First-principles data

- single Sr atom on free-standing ML 1T-HfSe₂ with a top-bottom Se vacancy pair at the shortest possible separation, at the relaxed adatom position: r2SCAN+rVV10 Bader charge of Sr 1.43 e, Hirshfeld moment of Sr 0.01 μB, net spin moment 2 μB, shortest Sr-Se distance 2.98 Å, shortest Sr-Hf distance 3.54 Å
- monoclinic HfO₂, strontium–tin defect pair (Sr_Hf–Sn_Hf), charge -2, atom: Sr with 7 O at 2.29 to 2.49 Å, part of the defect: r2SCAN Bader charge of Sr (ground state) 1.58 e